A Zn atom (neighbours O at 1.84, 1.86 and 1.89 Å; nearest metal Zn at 2.71 Å; 2.8 Å from the defect) at an O vacancy (charge +2; the missing O was bonded to 1 Ga and 2 Zn; nearest metals Ga at 2.5 Å, Zn at 2.8 Å, Zn at 2.9 Å, In at 3.0 Å and Ga at 3.7 Å) in low-density amorphous InGaZnO4 (4.75 g/cm³) was studied in HSE06 on r2SCAN geometries (remark: such values missed their lab check; a learned potential made the glass), where its quadrupole coupling C_Q of ⁶⁷Zn equals 58.3 MHz and its field-gradient asymmetry η equals 0.22.
A Zn atom (bonded to 4 O at 1.94 to 2.03 Å) in a-In-Zn-O (cation ratio In:Zn = 1:3) (melt-quench model no. 3, without defects) was studied in r2SCAN (remark: such values missed their lab check; a learned potential made the glass), where its quadrupole coupling C_Q of ⁶⁷Zn equals 34.5 MHz and its field-gradient asymmetry η equals 0.37.
Within r2SCAN, a Zn atom (bonded to 5 O; 3.64 Å from the defect) at an O vacancy holding one H (charge -1; as H on metal; the missing O was bonded to 4 Zn; nearest metals Zn at 1.9 Å, Zn at 2.1 Å, Zn at 2.1 Å, Zn at 2.8 Å and Zn at 3.0 Å) in In-Ga-Zn oxide (amorphous, 1:1:4 metal atomic ratio) (remark: such values missed their lab check; a learned potential made the glass; it may ionize in a larger cell; metals trap two of the electrons, and in HSE06 such forms are almost never as stable as charge +1) is found to have a quadrupole coupling C_Q of ⁶⁷Zn of -14.1 MHz and a field-gradient asymmetry η of 0.49.
Within LAK on r2SCAN geometries, a Zn atom (neighbours O at 2.01, 2.02, 2.06 and 2.23 Å; H at 1.78 Å; nearest metal In at 2.97 Å; 1.78 Å from the defect) at interstitial H (charge -1; as H on metal; nearest metals Zn at 1.8 Å, In at 1.9 Å, Ga at 2.7 Å, In at 3.2 Å and Ga at 3.2 Å) in In-Ga-Zn oxide (amorphous, 1:3:2 metal atomic ratio) (remark: such values missed their lab check; a learned potential made the glass; usually not the lowest form at this charge) is found to have a quadrupole coupling C_Q of ⁶⁷Zn of 19.9 MHz and a field-gradient asymmetry η of 0.49.
A Zn atom (bonded to 4 O at 1.91 to 2.34 Å) in amorphous In-Ga-Zn oxide (In:Ga:Zn = 5:1:6) (defect-free, quenched sample 2) was studied in LAK on r2SCAN geometries (remark: such values missed their lab check; a learned potential made the glass), where its quadrupole coupling C_Q of ⁶⁷Zn equals 32.1 MHz.
A Zn atom (bonded to 4 O; 3.72 Å from the defect) at interstitial H (charge -1; as a hydroxyl; nearest metals In at 2.6 Å, In at 2.7 Å, In at 2.7 Å, Zn at 2.9 Å and Zn at 3.1 Å) in a-In-Zn-O (cation ratio In:Zn = 1:1) was studied in HSE06 on r2SCAN geometries (remark: such values missed their lab check; a learned potential made the glass; metals trap two of the electrons, and in HSE06 such forms are almost never as stable as charge +1; includes a lasting rearrangement of the glass), where its quadrupole coupling C_Q of ⁶⁷Zn equals 24.2 MHz.
Within LAK on r2SCAN geometries, a Zn atom (neighbours O at 1.85, 1.88 and 1.91 Å; nearest metal Zn at 3.04 Å; 2.62 Å from the defect) at an O vacancy (charge +2; the missing O was bonded to 1 Ga and 3 Zn; nearest metals Ga at 2.1 Å, Zn at 2.4 Å, Zn at 2.4 Å, Zn at 2.6 Å and Zn at 2.9 Å) in In-Ga-Zn oxide (amorphous, 1:3:6 metal atomic ratio) (remark: such values missed their lab check; a learned potential made the glass; includes a lasting rearrangement of the glass) is found to have a quadrupole coupling C_Q of ⁶⁷Zn of 59.6 MHz and a field-gradient asymmetry η of 0.09.
A Zn atom (bonded to 4 O at 1.92 to 2.00 Å) in In-Ga-Zn oxide (amorphous, 3:1:2 metal atomic ratio) (melt-quench model no. 5, without defects) was studied in r2SCAN with semicore states (remark: such values missed their lab check; a learned potential made the glass), where its quadrupole coupling C_Q of ⁶⁷Zn equals 24.9 MHz.